DFT results

- LuRhSn (P-62m): DFT-r2SCAN volume 20.0 Å³/atom
- Ca2MnAs2 (Ibam): DFT-r2SCAN bulk modulus 54 GPa
- Ra2CuHgO4 (P4/mmm): r2SCAN shifted to the HSE06 gap refractive index at long wavelengths 2.18, electronic permittivity 4.77, refractive index at 589 nm 2.42, birefringence at long wavelengths 0.047, birefringence at 589 nm 0.278, onset of direct absorption at 1 per μm 2.73 eV
- MgGeS3 (C2/m): DFT-HSE06 computed least direct gap 2.78 eV, computed band gap with spin-orbit coupling 2.73 eV
- Tl3Ho2TmSe6 (C2/m): r2SCAN+rVV10 mean electron effective mass 0.82 m_e
- LiV2B6 (P6/mmm): DFT-r2SCAN mean Bader basin volume (Li) 2.6 Å³, mean Bader basin volume (V) 8.2 Å³, mean Bader basin volume (B) 8.5 Å³
- C18S2F10 (P-1): r2SCAN+rVV10 electrons per atom (filled shells, C 2p) 2.4, band centre from the valence band top (filled shells, C 2p) -6.16 eV, electrons per atom (filled shells, S 3p) 3.8, band centre from the valence band top (filled shells, S 3p) -4.04 eV, electrons per atom (filled shells, F 2p) 5.2, band centre from the valence band top (filled shells, F 2p) -6.82 eV
- Cu5S2Cl2 (C2/m): DFT-r2SCAN formation energy -0.41 eV/atom